DFT results

P-site vacancy with H added, near the interface of Al2O3 on InP(001) terminated by In, depth 2.0 Å in InP from interface 1, upper cation-terminated InP(001)/Al2O3 interface
functional: HISS
remark: one site in one model; shallow levels aren't counted; the passivant doesn't stay bonded at the defect; includes a wider rearrangement of the stack; its depth differs with its charge
thermodynamically stable charge state for EF at the InP valence band maximum: 2 e
lowest-energy charge state with the Fermi level at the InP CBM: 0.00 e

indium dangling bond with two P neighbours and one O neighbour plus an added Cl atom, near a HfO2/InP(001) (In-terminated) interface, 1.0 Å inside InP from interface 2, where its bottom cation-terminated (001) surface meets HfO2
functional: HSE06 hybrid DFT
remark: one site in one model; shallow levels aren't counted; a lower structure may be missing; the passivant also bonds to other atoms
thermodynamically stable charge state for EF at the InP valence band maximum: 2 e
lowest-energy charge state with the Fermi level at the InP CBM: 0.00 e